Simulation summary

Ca8 Ga1 Zn2 (C2/m, monoclinic) was studied in DFT (r2SCAN), where its mean atoms-in-molecules (AIM) basin volume for Ca equals 19.8 Å³, its mean atoms-in-molecules (AIM) basin volume for Zn equals 61.9 Å³ and its mean atoms-in-molecules (AIM) basin volume for Ga equals 66.4 Å³. Within DFT (r2SCAN), Co8 Hf2 Ta1 Zr1 (R3m, rhombohedral) is found to have a mean atoms-in-molecules (AIM) basin volume for Hf of 13.5 Å³, a mean atoms-in-molecules (AIM) basin volume for Zr of 13.0 Å³, a mean atoms-in-molecules (AIM) basin volume for Ta of 15.6 Å³ and a mean atoms-in-molecules (AIM) basin volume for Co of 13.3 Å³. Within DFT (r2SCAN), C1 N2 Ti8 (C2/m, monoclinic) is found to have a mean atoms-in-molecules (AIM) basin volume for Ti of 14.0 Å³, a mean atoms-in-molecules (AIM) basin volume for C of 13.9 Å³ and a mean atoms-in-molecules (AIM) basin volume for N of 12.1 Å³. Within DFT (r2SCAN), Ce3 Pd4 Si4 (Immm, orthorhombic) is found to have a mean atoms-in-molecules (AIM) basin volume for Ce of 20.6 Å³, a mean atoms-in-molecules (AIM) basin volume for Pd of 21.1 Å³ and a mean atoms-in-molecules (AIM) basin volume for Si of 17.9 Å³. Within r2SCAN+rVV10, Cl4 O1 W1 (I4, tetragonal) is found to have a mean atoms-in-molecules (AIM) basin volume for W of 10.3 Å³, a mean atoms-in-molecules (AIM) basin volume for O of 13.5 Å³ and a mean atoms-in-molecules (AIM) basin volume for Cl of 28.7 Å³. Within DFT (r2SCAN), In3 La3 Mg2 (Immm, orthorhombic) is found to have a mean atoms-in-molecules (AIM) basin volume for La of 27.1 Å³, a mean atoms-in-molecules (AIM) basin volume for Mg of 11.7 Å³ and a mean atoms-in-molecules (AIM) basin volume for In of 40.1 Å³. Within DFT (r2SCAN), Pr1 Pt5 (P6/mmm, hexagonal) is found to have a mean atoms-in-molecules (AIM) basin volume for Pr of 19.0 Å³ and a mean atoms-in-molecules (AIM) basin volume for Pt of 18.4 Å³. Within DFT (r2SCAN), H9 Ir2 Li3 (P63/mmc, hexagonal) is found to have a mean atoms-in-molecules (AIM) basin volume for Li of 3.8 Å³, a mean atoms-in-molecules (AIM) basin volume for Ir of 22.3 Å³ and a mean atoms-in-molecules (AIM) basin volume for H of 7.2 Å³. Hg1 In2 Y1 (P4/mmm, tetragonal) was studied in DFT (r2SCAN), where its mean atoms-in-molecules (AIM) basin volume for Y equals 16.8 Å³, its mean atoms-in-molecules (AIM) basin volume for Hg equals 27.8 Å³ and its mean atoms-in-molecules (AIM) basin volume for In equals 25.7 Å³. Within r2SCAN+rVV10, C15H11AgCl3N5O3 (P-1, triclinic) is found to have a mean atoms-in-molecules (AIM) basin volume for Ag of 21.5 Å³, a mean atoms-in-molecules (AIM) basin volume for C of 9.9 Å³, a mean atoms-in-molecules (AIM) basin volume for O of 15.2 Å³, a mean atoms-in-molecules (AIM) basin volume for N of 11.0 Å³, a mean atoms-in-molecules (AIM) basin volume for H of 5.6 Å³ and a mean atoms-in-molecules (AIM) basin volume for Cl of 29.0 Å³. Ca5 In1 Pt2 (I4/mcm, tetragonal) was studied in DFT (r2SCAN), where its mean atoms-in-molecules (AIM) basin volume for Ca equals 16.3 Å³, its mean atoms-in-molecules (AIM) basin volume for Pt equals 38.3 Å³ and its mean atoms-in-molecules (AIM) basin volume for In equals 63.5 Å³. Within r2SCAN+rVV10, Ca1 Ga1 Ir1 Sr1 (R3m, rhombohedral) is found to have a mean atoms-in-molecules (AIM) basin volume for Sr of 30.2 Å³, a mean atoms-in-molecules (AIM) basin volume for Ca of 30.0 Å³, a mean atoms-in-molecules (AIM) basin volume for Ir of 39.0 Å³ and a mean atoms-in-molecules (AIM) basin volume for Ga of 21.4 Å³.